DFT results

Crystal  System  Method  Remark  Result
stack of 6 WSe2 monolayers in AbA/BcB/AbA/BcB/CaC/BcB order from the bottom  sites lettered from the bottom, anions in capitals  rev-vdW-DF2  not checked against measurements; sensitive to the choice of valence shells  spacing between the facing atomic planes of layers 1 and 2 (from the bottom) 3.183 Å; spacing between the facing atomic planes of layers 2 and 3 (from the bottom) 3.183 Å; spacing between the facing atomic planes of layers 3 and 4 (from the bottom) 3.185 Å; spacing between the facing atomic planes of layers 4 and 5 (from the bottom) 3.183 Å; spacing between the facing atomic planes of layers 5 and 6 (from the bottom) 3.183 Å
a 4-layer stack of GaS in AbbA CaaC AccA CaaC stacking  sites lettered from the bottom, anions in capitals  optB86b-vdW  not checked against measurements  spacing between the facing atomic planes of layers 1 and 2 (from the bottom) 3.123 Å; spacing between the facing atomic planes of layers 2 and 3 (from the bottom) 3.152 Å; spacing between the facing atomic planes of layers 3 and 4 (from the bottom) 3.159 Å